Calculated properties

HSE06 gives a neutral F vacancy in FrOsF6 (space group R-3) (24-atom cell, from the pure elements) (remark: doubtful: it includes the strain energy of another functional's geometry) a formation energy E_f of 4.07 eV. rev-vdW-DF2 gives Pt2Cu (space group Cmcm) an E_form of -0.10 eV/atom. r2SCAN gives a neutral O vacancy (4-fold site) in BaNiSe2O8 (space group R-3) (36-atom cell, from the pure elements) a formation energy E_f of 1.50 eV. PET-MAD-S 1.6 (machine-learned potential) gives LaYAl2 (space group P4/mmm) an E_form of -0.42 eV/atom. rSCAN gives a neutral Sr vacancy (site 2 of 2) in SrBiO3 (space group R3) (30-atom cell) (remark: doubtful: the moment doesn't fit the electron count, so bands are partly filled on this k-mesh) a net spin magnetization integrated over the cell of 0.867 Bohr magnetons and a largest local spin magnetic moment μ_spin of 0.135 Bohr magnetons. HSE12s gives monoclinic La₃PSe₂ (space group C2/m, monoclinic) a density of electronic states g(E) within roughly 0.4 eV on either side of the Fermi level of 0.373 states/eV per atom. optPBE-vdW predicts that monoclinic Fr₂N₂Br (0 1 0) (space group C2/m, monoclinic) (t_film = 9.9 Å) (remark: doubtful: it includes the strain energy of another functional's geometry) has a surface energy σ of 0.24 J/m^2. HSE06 gives the (100) surface of Hf2BN (space group Cmcm) (8.3 Å film) (remark: doubtful: it includes the strain energy of another functional's geometry) a surface energy σ of 2.87 J/m^2. optB86b-vdW gives a Te_{Se} center (site 2 of 3) in orthorhombic Zn₆SSe₅ (space group Pmm2, orthorhombic) (1 of 10 replaced) (remark: doubtful: it includes the strain energy of another functional's geometry) a substitution energy of 0.68 eV. r2SCAN+SOC gives orthorhombic Sc₂Cu₄Al₅Ga (space group Cmmm, orthorhombic) an E_form of -0.38 eV/atom. sX-LDA gives L12 YTl₃ (1 1 1) (t_film = 8.1 Å) (remark: doubtful: it includes the strain energy of another functional's geometry) a surface energy σ of 0.73 J/m^2. r2SCAN gives a Bi_{Sn} center in orthorhombic ScAgSnS₄ (space group Imma, orthorhombic) (1 of 4 replaced) (remark: doubtful: the moment doesn't fit the electron count, so bands are partly filled on this k-mesh) a net spin magnetization integrated over the cell of 0.532 Bohr magnetons and a largest local spin magnetic moment μ_spin of 0.060 Bohr magnetons. PBEsol predicts that monoclinic RuIr₂Co (0 1 0) (space group Cm, monoclinic) (t_film = 5.4 Å) has a density of electronic states g(E) within roughly 0.2 eV on either side of the Fermi level of 1.618 states/eV per atom, a spin polarization around the Fermi energy of -6.34 % and a largest local spin magnetic moment μ_spin of 1.604 Bohr magnetons. HSE12s gives a neutral S vacancy in SnGe2STe2 (space group P3m1) (24-atom cell) (remark: doubtful) a net spin magnetization integrated over the cell of 0.500 Bohr magnetons and a largest local spin magnetic moment μ_spin of 0.025 Bohr magnetons. HSE06 gives a (100) film of LaTaGe (about 8 Å thick (on the ordered crystal's own axes), with Ce for the outermost La) a calculated VBM–CBM gap of 0.00 eV. PBEsol+SOC gives tetragonal Gd₂Pd₂In (1 0 0) (space group P4/mbm, tetragonal) (t_film = 3.8 Å) (remark: doubtful) a density of electronic states g(E) within roughly 0.2 eV on either side of the Fermi level of 2.005 states/eV per atom. r2SCAN predicts that a neutral Va_{Be} center (site 1 of 4) in trigonal Be₄CdZn₃Te₈ (space group P3m1, trigonal) (supercell size: 48 atoms) (remark: doubtful: the moment doesn't fit the electron count, so bands are partly filled on this k-mesh) has a net spin magnetization integrated over the cell of 1.125 Bohr magnetons and a largest local spin magnetic moment μ_spin of 0.146 Bohr magnetons. PBEsol predicts that stannite-type CuZn₂InS₄ has an arithmetic mean of the Voigt and Reuss shear moduli of 30.46 GPa, an E_VRH of 80.86 GPa, a C11 of 101.9 GPa, a C12 of 65.28 GPa, a C13 of 66.12 GPa and a C33 of 102.7 GPa. As measured, undoped Ca3V2O8 (R3c) has an optical gap of 3.5 eV (fundamental absorption boundary, optical absorption). HSE06 gives a Sn_{V} center in monoclinic Ca₃V₂O₈ (space group C2/m, monoclinic) (1 of 8 replaced) a calculated widest band gap in the vicinity of the Fermi level of 2.905 eV, a calculated E_gap (HOMO-LUMO) of 2.231 eV, a net spin magnetization integrated over the cell of 1 Bohr magnetons and a largest local spin magnetic moment μ_spin of 0.831 Bohr magnetons. PBEsol gives orthorhombic CoAg₂Ni₆Cu₆ (space group Fmm2, orthorhombic) an atomic volume of 11.6 A^3/atom. HISS predicts that a two-dimensional crystal of monoclinic YFeF₆ (space group C2/m, monoclinic) (1-layer) has an E_vac − E_VBM of 11.30 eV. r2SCAN+rVV10 predicts that a neutral Va_{Y} center (next to 6 Sb) in cubic Y₄Sb₃Bi (space group Pm-3m, cubic) (supercell size: 32 atoms) (remark: doubtful) has a net spin magnetization integrated over the cell of 0.239 Bohr magnetons and a largest local spin magnetic moment μ_spin of 0.019 Bohr magnetons. r2SCAN gives a two-dimensional crystal of orthorhombic SiS (space group Cmc2₁, orthorhombic) (2-layer) an E_vac − E_VBM of 5.06 eV. In experiments on bulk NiTi (martensite, P21/m), the band gap is 0 eV (metallic, no gap). HSE06 gives the (100) surface of NiTi (space group P21/m) (11.3 Å film) a calculated VBM–CBM gap of 0.00 eV.